First-principles data

AlGaAsSb in R3m, -1% strain applied along the [0001] axis
functional: GGA-PBEsol
average transverse strain: 0.210 %

AlPbGeH in P3m1, +1.5% strain applied along the [0001] axis
functional: GGA-PBEsol
average transverse strain: -0.308 %

LaNi2P2 in I4/mmm, +1% uniaxial strain along [110]
functional: GGA-PBE
average transverse strain: -0.331 %

ZnMgO2 in P3m1, -0.8% strain applied along the [0001] axis
functional: GGA-PBE
average transverse strain: 0.245 %

Sn3VS4Se4 in P-3m1, -1% strain applied along the [1-100] axis
functional: PBE+D3(BJ)
average transverse strain: 0.331 %

PtCo3SnS2 in R-3m, -1.6% uniaxial strain along [0001]
functional: GGA-PBEsol
average transverse strain: 0.551 %

NbWTe4 in P-6m2, +3.6% uniaxial strain along [1-100]
functional: rev-vdW-DF2
average transverse strain: -0.855 %

Zn6S5Se in P-4m2, +3% strain applied along the [110] axis
functional: GGA-PBEsol
average transverse strain: -1.099 %